| Compound | Space group | Case | Method | Result |
|---|---|---|---|---|
| cubic perovskite SrSnO₃ | - | - | DFT-PBE | highest Γ-point phonon frequency of the simulation cell 777.8 cm-1 |
| normal spinel MgAl₂O₄ | - | - | DFT-PBEsol | highest Γ-point phonon frequency of the simulation cell 746.2 cm-1 |
| AlGaSbAs | Pmm2 | - | PBEsol+D3(BJ) | highest Γ-point phonon frequency of the simulation cell 354.8 cm-1 |
| BaPbBiSbS₆ | Cm, no. 8 | - | PET-MAD-S 1.6 (machine-learned potential) | highest Γ-point phonon frequency of the simulation cell 319.5 cm-1 |
| zinc-blende CdSe | F-43m, no. 216 | - | DFT (r2SCAN) | highest Γ-point phonon frequency of the simulation cell 179.2 cm-1 |
| ferroelectric LiTaO₃ | - | - | DFT-PBEsol | highest Γ-point phonon frequency of the simulation cell 906.0 cm-1 |
| La₆In₈GaGe | I4/m, no. 87 | - | PET-OMAD-S (machine-learned potential) | highest Γ-point phonon frequency of the simulation cell 185.9 cm-1; E_mix (ref. La₃In₄Ge and La₃In₄Ga, both I4/mcm) -22.86 meV per atom |
| As2S3 | C2/m | - | rev-vdW-DF2 | highest Γ-point phonon frequency of the simulation cell 330.6 cm-1 |
| Na₅Li₃O₄ | P-43m, no. 215 | - | DFT-PBEsol | highest Γ-point phonon frequency of the simulation cell 440.1 cm-1 |
| cubic K₂SnCl₆ | - | - | DFT-PBEsol | highest Γ-point phonon frequency of the simulation cell 305.7 cm-1 |
| KScHfSnO₆ | Pm, no. 6 | - | DFT-PBE | highest Γ-point phonon frequency of the simulation cell 735.0 cm-1 |
| Ag4Br3Cl | Pm-3m | - | DFT (r2SCAN) | highest Γ-point phonon frequency of the simulation cell 140.9 cm-1; E_mix (ref. AgCl and AgBr, both Fm-3m) 4.554 meV per atom |
| Hf₂TiSnO₈ | Cm, no. 8 | - | MACE-MPA-0 (machine-learned potential) | highest Γ-point phonon frequency of the simulation cell 709.4 cm-1; E_mix (ref. HfTiO₄ and HfSnO₄, both C2/m) 13.55 meV per atom |
| Cd4SeS3 | P-43m | - | DFT-PBEsol | highest Γ-point phonon frequency of the simulation cell 277.3 cm-1; E_mix (ref. CdS and CdSe, both F-43m) 4.499 meV per atom |
| SiC | Imm2, no. 44 | - | PET-OMat-S (machine-learned potential) | highest Γ-point phonon frequency of the simulation cell 897.5 cm-1; enthalpy of mixing ΔH_mix with respect to pure I4/mmm silicon and I4/mmm carbon 51.56 meV per atom |
| alpha-quartz-type GaAsO₄ | P3₁21, no. 152 | - | DFT-PBEsol | highest Γ-point phonon frequency of the simulation cell 921.7 cm-1 |
| Rb2ZrF6 | P-3m1 | - | PW91 | highest Γ-point phonon frequency of the simulation cell 561.0 cm-1 |
| Hf₃Nb₅C₂N₆ | Amm2, no. 38 | - | PET-MAD-S 1.6 (machine-learned potential) | highest Γ-point phonon frequency of the simulation cell 645.5 cm-1 |
| HfGeO₄ | Cmmm, no. 65 | - | DFT-PBE | highest Γ-point phonon frequency of the simulation cell 773.7 cm-1 |
| K₂WBr₃Cl₃ | Fmm2, no. 42 | - | PET-OMat-S (machine-learned potential) | highest Γ-point phonon frequency of the simulation cell 311.9 cm-1 |
| SnGeSi₂O₈ | Imm2, no. 44 | - | SevenNet-0 (machine-learned potential) | highest Γ-point phonon frequency of the simulation cell 865.1 cm-1 |
| PdCuSi₃Ge | R3m, no. 160 | - | PET-OMat-S (machine-learned potential) | highest Γ-point phonon frequency of the simulation cell 307.5 cm-1 |
| AlGa₃P₄ | P-43m, no. 215 | - | DFT-PBE | highest Γ-point phonon frequency of the simulation cell 417.3 cm-1; E_mix (ref. AlP and GaP, both F-43m) 2.277 meV per atom |
| MgCdB₄H₁₆ | Cmm2, no. 35 | - | PET-OMat-S+D3(BJ) (machine-learned potential) | highest Γ-point phonon frequency of the simulation cell 2508 cm-1 |
| ReMoW₂S₈ | - | ultrathin sheet | PET-OMAD-S (machine-learned potential) | highest Γ-point phonon frequency of the simulation cell 428.6 cm-1 |
| SnPb₃Se₄ | Pm-3m, no. 221 | - | PET-OMAD-S (machine-learned potential) | highest Γ-point phonon frequency of the simulation cell 83.70 cm-1 |
| defect chalcopyrite CdGa₂Te₄ | - | - | DFT-PBEsol | highest Γ-point phonon frequency of the simulation cell 218.3 cm-1 |
| tetragonal HfO₂ | - | - | DFT-PBE | highest Γ-point phonon frequency of the simulation cell 703.9 cm-1 |
| Sn2Si5C | P-42m | - | GFN1-xTB (tight binding) | highest Γ-point phonon frequency of the simulation cell 472.4 cm-1 |
| Sn₄SeS₃ | Pm-3m, no. 221 | - | DFT-PBEsol | highest Γ-point phonon frequency of the simulation cell 107.4 cm-1 |
| Al₃GaN₄ | P-43m, no. 215 | - | DFT-PBE | highest Γ-point phonon frequency of the simulation cell 691.8 cm-1; E_mix (ref. AlN and GaN, both F-43m) 1.281 meV per atom |
| BaSrTi2O6 | Fm-3m | - | DFT (LDA) | highest Γ-point phonon frequency of the simulation cell 804.9 cm-1 |